Calculated properties

Within MACE-MPA-0 (machine-learned potential), ZrTiN$_2$O in #9 is found to have a bulk modulus B of 170 GPa.

the PdAgCuIn (11-20) surface in #156 (7.6 Å film) was studied in GGA-PBE, where its work function φ equals 4.30 eV.

Within SevenNet-l3i5 (machine-learned potential), GeSnO4 in Cmmm is found to have an E$_{form}$ of -1.58 eV/atom.

In$_2$PAs in #156 was studied in AM05, where its theoretical HOMO-LUMO energy gap ΔE$_{HL}$ equals 0.135 eV.

Within MACE-MPA-0 (machine-learned potential), HfSiN$_2$O in #8 is found to have a θ$_D$ from elastic constants of 432.4 K.

CdHg$_3$Te$_4$ in #215 was studied in GGA-PBE, where its a equals 6.648 Å.

Within GGA-PBEsol, the neutral point defect V$_{\mathrm{S}}$ in lautite (CuAsS) in #62 (24-atom cell) is found to have a density of states within about 0.4 eV of the Fermi energy of 0.113 states/eV per atom.

Within GGA-PBEsol, Al3InAsSb3 in R3m (remark: doubtful) is found to have a static dielectric constant of 15.2.

the MgZnSe$_2$ (11-20) surface in #160 (8.2 Å film) was studied in HSE06, where its theoretical minimum vertical band gap equals 3.325 eV.

Within r²SCAN, In$_4$N$_3$P in #215 is found to have an a of 5.225 Å.

Within PBE+D3(BJ), a free-standing 2D crystal of SnSSe in #12 (1 layer) is found to have a CBM depth below vacuum of 5.18 eV.

Within GGA-PBEsol, the rocksalt AgCl (001) surface (14.0 Å film) (remark: doubtful: it includes the strain energy of another functional's geometry) is found to have an E$_{surf}$ of 0.24 J/m2.

When Ge3N4 (phase not stated) is measured, the formation enthalpy is -68.2 kJ/mol (298 K). Ge$_3$N$_4$ in #220 was studied in LDA, where its E$_{form}$ equals -0.42 eV/atom.

The (100) surface of ZrHf3O8 in Cmmm (10.3 Å film) was studied in HSE06@PBE, where its CBM depth below vacuum equals 3.56 eV.

Within r²SCAN, Mg$_2$Cd$_2$HgTeSe$_4$ in #5 is found to have a reciprocal of the direction-averaged inverse hole effective mass of 0.345 m_e and an E$_{mix}$ (ref. Mg$_2$Cd$_2$HgTe$_5$ and Mg$_2$Cd$_2$HgSe$_5$, both C2) of 15.35 meV per atom.

The (100) surface of beta-GaAlO3 in C2/m (17.7 Å film) was studied in LAK, where its valence band maximum below the vacuum level equals 7.25 eV.

the Nb$_5$Te$_4$ (001) surface in #87 (5.4 Å film) was studied in GGA-PBE (remark: doubtful: it includes the strain energy of another functional's geometry), where its E$_{surf}$ equals 0.99 J/m2.

BaSrNF in #160 was studied in SevenNet-l3i5 (machine-learned potential), where its volume per atom equals 21.5 Å^3/atom.

the fluorite-type PtAl$_2$ (111) surface in #225 (6.8 Å film) was studied in RPBE (remark: doubtful: it includes the strain energy of another functional's geometry), where its E$_{surf}$ equals 1.13 J/m2.

Within PBE+D3(BJ), Ga$_5$P$_3$NAs in #8 (remark: doubtful: it includes the strain energy of another functional's geometry) is found to have an E$_{form}$ of -0.33 eV/atom.

Within GGA-PBE, SiSn in #51 is found to have an a of 4.209 Å, a lattice constant b of 4.298 Å and a cell parameter along the c axis of 6.127 Å.

A sheet of Ga2TeSe in P-3m1 (2 layers) was studied in PBE+D3(BJ), where its CBM depth below vacuum equals 3.91 eV.

FeCoB$_2$ in #31 was studied in GGA-PBE (remark: doubtful: it includes the strain energy of another functional's geometry), where its E$_{form}$ equals -0.36 eV/atom.

K$_4$Na$_4$O$_2$I$_3$Cl in #38 was studied in GGA-PBEsol (remark: doubtful: it relaxed to a cell whose proportions differ from the given one's by over 8%), where its reciprocal of the direction-averaged inverse hole effective mass equals 1.488 m_e and its E$_{mix}$ (ref. K$_2$Na$_2$OI$_2$ and K$_2$Na$_2$OCl$_2$, both I4/mmm) equals 9.182 meV per atom.